{"formula": "Rb2HgBe2Br6", "sg": "P-1, triclinic", "xc": "hybrid DFT (HSE06)", "calculated bandgap energy [eV]": 4.99}
{"formula": "K3BiS3", "sg": "P213", "xc": "r2SCAN+rVV10", "calculated bandgap energy [eV]": 2.88}
{"formula": "Y6ZnAl", "sg": "I4/mmm, tetragonal", "xc": "DFT (r2SCAN)", "calculated bandgap energy [eV]": 0.00}
{"formula": "YbSeO4", "sg": "Cmcm, orthorhombic", "xc": "hybrid DFT (HSE06)", "calculated bandgap energy [eV]": 0.77}
{"formula": "NaInGeS3", "sg": "P21/m, monoclinic", "xc": "hybrid DFT (HSE06)", "calculated bandgap energy [eV]": 1.70}
{"formula": "Y4GeSiTe2", "sg": "P2/m", "xc": "hybrid DFT (HSE06)", "calculated bandgap energy [eV]": 0.00}
{"formula": "ordered ScSe0.5S0.5", "sg": "P63/mmc, hexagonal", "xc": "hybrid DFT (HSE06)", "calculated bandgap energy [eV]": 0.00}
{"formula": "Fr2KYBr6", "sg": "Fm-3m, cubic", "xc": "hybrid DFT (HSE06)", "calculated bandgap energy [eV]": 5.40}
{"formula": "Np2O(PO4)2", "sg": "Cmce, orthorhombic", "xc": "hybrid DFT (HSE06)", "calculated bandgap energy [eV]": 3.39}
{"formula": "HgInGaSe4", "sg": "I-4, tetragonal", "xc": "hybrid DFT (HSE06)", "calculated bandgap energy [eV]": 1.68}
{"formula": "Fe5Co6Ga", "sg": "Immm", "xc": "DFT (r2SCAN)", "calculated bandgap energy [eV]": 0.00}
{"formula": "RaTc2O8", "sg": "C2/m, monoclinic", "xc": "hybrid DFT (HSE06)", "calculated bandgap energy [eV]": 4.65}